First-principles data

According to HSE06, N on O's site next to Na on Zn's site in wurtzite ZnO (space group P63mc) (charge +2, spin 1, about C1 symmetry, nucleus: Zn with 3 O at 1.92 to 1.94 Å and 1 N at 2.10 Å, 2.1 Å from the atom with the most spin) (remark: the isotropic part lacks core polarization) has a principal ⁶⁷Zn hyperfine value (smallest in size) of 0.99 MHz, a principal ⁶⁷Zn hyperfine value (middle in size) of 1.18 MHz and a principal ⁶⁷Zn hyperfine value (largest in size) of 11.7 MHz.